MS0 predicts that an Au_{Cu} center in ScCuGa₂ (space group Cmcm) (1 in every 8 substituted) (remark: doubtful: it includes the strain energy of another functional's geometry) has an energy of substitution of -0.7 eV.

PET-OMat-S (machine-learned potential) gives a Mo_{Cd} center in cadmium carbodiimide (space group R3̄m) (1 in every 8 substituted) an energy of substitution of 0.9 eV.

DFT-HSE06 gives a Bi_{Sn} center in kesterite-type MgCu₂SnSe₄ (1 in every 4 substituted) (remark: doubtful: it includes the strain energy of another functional's geometry) an energy of substitution of 1.4 eV.

r2SCAN+rVV10 predicts that a Li_{Ti} center (next to 9 Pd and 5 Ti) in Ti₃Pd₅ (space group P4/mmm) (1 in every 12 substituted) has an energy of substitution of 0.7 eV.

PET-OMat-S (machine-learned potential) gives a Ta_{Mo} center in Ti₃Mo₂Ni (space group P4/mmm) (1 in every 8 substituted) an energy of substitution of 0.4 eV.

DFT-HSE06 predicts that a Sn_{Sb} center (site 7 of 8) in ordered In₀.₇₅Al₀.₂₅Sb (space group Cm) (1 in every 16 substituted) has an energy of substitution of 1.1 eV.

r2SCAN+rVV10 predicts that Pb substituting for In in InGaAl2O6 (space group R3m) (1 in 4) has an energy of substitution of 3.5 eV.

DFT-r2SCAN predicts that a Se_{S} center (site 2 of 2) in ordered Cd₀.₅Hg₀.₅S (space group Pna2₁) (1 in every 16 substituted) has an energy of substitution of 0.1 eV.

DFT-PBEsol gives a Sb_{Cd} center in Ag₂CdSiSe₄ (space group I4̄2m) (1 in every 4 substituted) (remark: doubtful: it includes the strain energy of another functional's geometry) an energy of substitution of 1.9 eV.

N12 predicts that a Pb_{Ge} center in orthorhombic copper metagermanate (space group Pmma) (1 in every 8 substituted) (remark: not the ground state; doubtful: it includes the strain energy of another functional's geometry) has an energy of substitution of 3.4 eV.

MACE-MPA-0+D3(BJ) (machine-learned potential) predicts that Ge substituting for P in Ga4PAs3 (space group P-4m2) (1 in 4) has an energy of substitution of 1.0 eV.

DFT-r2SCAN gives Cu substituting for Si in Mn5Si3-type Zr5Si3 (space group P63/mcm) (1 in 12) (remark: doubtful) an energy of substitution of 2.3 eV.

DFT-PBEsol predicts that a S_{N} center (site 1 of 2) in Sc₁₀Ge₄N₃ (space group I4/mmm) (1 in every 6 substituted) has an energy of substitution of 2.7 eV.

MACE-MPA-0 (machine-learned potential) predicts that a substitutional vanadium impurity at the Al site (11-fold site) in Pt₂Al₃ (space group P3̄m1) (1 in every 27 substituted) has an energy of substitution of 1.6 eV.

DFT-HSE06 predicts that a Ta_{Y} center (next to 4 P) in Y₄AsP₂ (space group P2₁/m) (1 in every 16 substituted) has an energy of substitution of 3.3 eV.

DFT-PBEsol predicts that an As_{Si} center (4-fold site) in Sr₂Cu₄ZnSi₃ (space group C222) (1 in every 9 substituted) has an energy of substitution of -0.4 eV.